LaIr2In2 (100) surface in I4/mmm, thickness t = 8.6 Å; HSE06; work function 3.96 eV
Sr7Ca3 in P-1, (100) surface, 11.1 Å film; r2SCAN; work function 2.52 eV
InGaAs2 in R-3m, (11-20) surface, 9.6 Å film; HSE06; work function 4.81 eV
Mg4NiAu2 (10-10) surface in R-3m, thickness t = 6.4 Å; HSEsol; work function 3.65 eV
CaPdCd (100) surface in Pnma, thickness t = 10.8 Å; LDA; work function 4.30 eV
Mg2ScZn (100) surface in I4/mmm, thickness t = 11.3 Å; r2SCAN+D3(BJ); work function 3.67 eV
YNiGe2 (001) surface in Cmcm, thickness t = 4.1 Å; PBEsol; work function 4.35 eV
Zr2Cu (110) surface in I4/mmm, thickness t = 9.0 Å; PBEsol; work function 3.91 eV
OsRuP4 in P2/m, (110) surface, 12.6 Å film; HSEsol+SOC (remark: doubtful); work function 5.01 eV
TiCu2 in P63/mmc, (10-10) surface, 12.5 Å film; PBEsol; work function 4.08 eV
BaSrRhGe (11-20) surface in R3m, thickness t = 8.6 Å; r2SCAN+SOC; work function 2.67 eV
Zr4SnC2Sb (11-20) surface in P-6m2, thickness t = 8.4 Å; HSE06; work function 3.67 eV
PtCu3 (100) surface in I4/mmm, thickness t = 7.4 Å; MVS (remark: doubtful); work function 4.71 eV
La3Zn2 (101) surface in I4/mmm, thickness t = 7.3 Å; HISS; work function 2.98 eV
RuCoCu2 in P4/mmm, (110) surface, 7.1 Å film; PBEsol; work function 4.79 eV
ZrNbAlC (11-20) surface in P-3m1, thickness t = 8.0 Å; MVS; work function 3.14 eV